At the PBEsol level, a (100)-oriented ZnSb<sub>2</sub>O<sub>6</sub> surface (P4<sub>2</sub>/mnm, tetragonal) (d<sub>slab</sub> = 4.7 Å) shows an ionization potential (IP) of 7.82 eV. At the LDA level, the (11-20) surface of CdGeN2 (R3m) (5.0 Å film) shows an ionization potential (IP) of 5.54 eV.